Computed values

the intermediate in the aqueous cleavage of the Si-O bond of Si(CH3)-O at a corner of the cage Si4O6, whose other corners bear H (a cluster model of a low-k organosilicate) by HF with H3O⁺, 3 further explicit waters, etchant at 1 mol/L, its parts already together, associative path; at this point: adduct by B3LYP-D4/C-PCM -> Si-O distance (bond to the leaving group) 1.790 Å, Si-F distance (new bond) 1.809 Å, angle between the new bond and the bond to the leaving group 177 degrees
second transition state in the aqueous cleavage of the Si-O bond of Si(CH2NH2)(OH)2-OSiH3 (a cluster model of a low-k film or a silane's monolayer) by water (helped by H3PO4), 3 further explicit waters, etchant at 1 mol/L, associative path; at this point: H transfer by B3LYP-D4/C-PCM -> Si-O distance (bond to the leaving group) 1.785 Å, magnitude of the imaginary frequency 614 cm-1
first transition state in the aqueous cleavage of the Si-O bond of SiF3-OSi(OH)2F (a cluster model of SiO2) by acid hydrolysis with H3O⁺, 3 further explicit waters, etchant at 1 mol/L, associative path; at this point: Si-O forms and H transfer by B3LYP-D4/C-PCM -> Si-O distance (bond to the leaving group) 1.603 Å, magnitude of the imaginary frequency 156 cm-1, Si-O distance (forming bond) 2.194 Å, angle between the forming bond and the bond to the leaving group 84 degrees
first transition state for cleavage of the Si–O bond in the SiO2 cluster model SiF3-OSi(OH)3 by H2F3⁻ in aqueous solution, 3 further explicit waters, etchant at 1 mol/L, associative path; at this point: Si-F forms by B3LYP-D4/C-PCM -> Si-O distance (bond to the leaving group) 1.575 Å, magnitude of the imaginary frequency 102 cm-1, Si-F distance (forming bond) 2.619 Å, angle between the forming bond and the bond to the leaving group 80 degrees
the intermediate in the aqueous cleavage of the Si-O bond of Si(CH2Cl)(OH)2-OSiH3 (a cluster model of a low-k film or a silane's monolayer) by F⁻, 3 further explicit waters, etchant at 1 mol/L, associative path; at this point: adduct by B3LYP-D4/C-PCM -> Si-O distance (bond to the leaving group) 1.743 Å, Si-F distance (new bond) 1.779 Å, angle between the new bond and the bond to the leaving group 177 degrees
the gas-phase reaction Si(CH3)3(NHSi(CH3)3) + B(OH)(OSiH3)2 → Si(CH3)3(OB(OSiH3)2) + Si(CH3)3(NH2), second reactant: a molecular model of boron's hydroxyl; surface modeled: silica by ωB97X-D3(BJ) -> Si-O distance (new bond in the first product) 1.68 Å, Si-O Mayer bond order (new bond in the first product) 1.01, Hirshfeld charge on the Si at the reaction site in the first product 0.46 e, H-N distance (new bond in the second product) 1.01 Å, H-N Mayer bond order (new bond in the second product) 0.95
first transition state in the aqueous cleavage of the Si-O bond of Si(CH3)(OH)2-OSiH3 (a cluster model of a low-k organosilicate) by water (helped by F⁻), 3 further explicit waters, etchant at 1 mol/L, associative path; at this point: Si-O forms by B3LYP-D4/C-PCM -> Si-O distance (bond to the leaving group) 1.698 Å, magnitude of the imaginary frequency 116 cm-1, Si-O distance (forming bond) 2.288 Å, angle between the forming bond and the bond to the leaving group 175 degrees
intermediate in the aqueous cleavage of the Si-O bond of Si(CH3)2F-OSiH3 (a cluster model of a low-k organosilicate) by F⁻, 3 further explicit waters, etchant at 1 mol/L, associative path; at this point: adduct by B3LYP-D4/C-PCM -> Si-O distance (bond to the leaving group) 1.681 Å
the second intermediate in the aqueous cleavage of the Si-O bond of Si(OSiH3)2(NH2)-OSiH3 (a cluster model of silicon oxynitride) by HF2⁻, 3 further explicit waters, etchant at 1 mol/L, associative path; at this point: adduct by B3LYP-D4/C-PCM -> Si-O distance (bond to the leaving group) 1.765 Å
fourth intermediate in the aqueous cleavage of the Si-O bond of Si(OH)F2-OSiH3 (a cluster model of SiO2) by two HF, 3 further explicit waters, etchant at 1 mol/L, its parts already together, associative path; at this point: adduct by B3LYP-D4/C-PCM -> Si-O distance (bond to the leaving group) 1.778 Å
intermediate (IM) on the aqueous-phase pathway for Si–O bond breaking by H3PO4 in the Si(OSiH3)(OH)2-OH cluster model of SiO2, 3 further explicit waters, etchant at 1 mol/L, associative path; at this point: adduct by B3LYP-D4/C-PCM -> Si-O distance (bond to the leaving group) 2.038 Å
gaseous SiOClBr⁺, doublet, cation of: bromochlorooxosilicon by ωB97X-D3(BJ) -> Si-O distance 1.617 Å, Si-Cl distance 1.938 Å, Si-Br distance 2.085 Å, Br-Si-Cl angle 127 degrees, Br-Si-O angle 116 degrees, Cl-Si-O angle 116 degrees